- monoclinic GaAgRhLa<sub>2</sub> in P2<sub>1</sub>/m: r²SCAN Im ε<sub>inter</sub> at ħω = 0.5 eV 75, Im ε<sub>inter</sub> at ħω = 0.75 eV 55, Im ε<sub>inter</sub> at ħω = 1 eV 39, Im ε<sub>inter</sub> at ħω = 1.25 eV 29, Im ε<sub>inter</sub> at ħω = 1.5 eV 21, Im ε<sub>inter</sub> at ħω = 2 eV 17
- tetragonal Rh<sub>6</sub>MnW in P4/mmm: r²SCAN heat of formation -0.28 eV atom⁻¹
- hexagonal GaCuLa in P6<sub>3</sub>/mmc: r²SCAN magnitude of e²qQ/h at the Cu site 41.0 MHz, highest Cu NQR frequency 20.5 MHz, main component V<sub>zz</sub> of the EFG tensor at Ga 7.11 ×10²¹ V/m², gallium electric field gradient (EFG) asymmetry parameter 0.00, magnitude of e²qQ/h at the Ga site 29.4 MHz, highest Ga NQR frequency 14.7 MHz
- triclinic Nb<sub>5</sub>Ba<sub>6</sub>S<sub>17</sub> in P1: r2SCAN+rVV10 stiffness coefficient c<sub>45</sub> 0.4 GPa, stiffness coefficient c<sub>46</sub> 4.9 GPa, stiffness coefficient c<sub>56</sub> 5.3 GPa
- Na2ScInO4 in P2/m: r²SCAN energy above the convex hull 22 meV atom⁻¹, cohesive energy (E<sub>coh</sub>) 4.97 eV atom⁻¹, mass density 4.66 g/cm^3
- rhombohedral Zn<sub>2</sub>AgMg<sub>4</sub>Sr in R-3m: r²SCAN Sr-4d N(E<sub>F</sub>) per eV per Sr atom 1.10, Ag-4d N(E<sub>F</sub>) per eV per Ag atom 0.022, Zn-3d N(E<sub>F</sub>) per eV per Zn atom 0.005
- cubic SnPtZr<sub>6</sub> in Pm-3: r²SCAN unscreened free-carrier plasma energy ħω_p 3.04 eV, energy of the lowest-lying plasmon 16.36 eV, LSPR quality factor −ε′/ε″ (λ = 633 nm) 0.75, solar absorptance α<sub>s</sub> (opaque) 34 %, luminous transmittance of a 10 nm thick film 23 %, ⟨ε<sub>2</sub>^inter⟩ (800–2500 nm) 54
- Rh2IrAl3 in P4/mmm: r²SCAN stiffness coefficient c<sub>11</sub> 378 GPa, stiffness coefficient c<sub>12</sub> 150 GPa, stiffness coefficient c<sub>13</sub> 154 GPa, stiffness coefficient c<sub>33</sub> 374 GPa, stiffness coefficient c<sub>44</sub> 129 GPa, stiffness coefficient c<sub>66</sub> 129 GPa